Calculated properties

compound  symmetry  method  net magnetic moment [μB/atom]
Sr2CaCl6  P-62m  r2SCAN+rVV10  0.0